Calculated properties

Ga3Al2BN6 [P3m1] was studied in GW (G₀W₀@r2SCAN), where its calculated smallest direct gap equals 4.195 eV.
Zn2Cd4SeTe5 [P3m1] (under biaxial strain of +3% in the (0001) plane) was studied in DFT (PBEsol), where its lowest optical phonon at the zone centre (negative if imaginary) equals 20.90 cm⁻¹.